We ran DFT-PBEsol on Al-site Co at the [001] symmetric tilt Σ5 (310) boundary in the L1₂ intermetallic Al3Sc (one solute per 1.06 nm² of boundary area) (remark: not checked against measurements) and found that its lowest segregation energy, referenced to a substitutional site in bulk Al3Sc (negative values favour segregation) is -1.43 eV.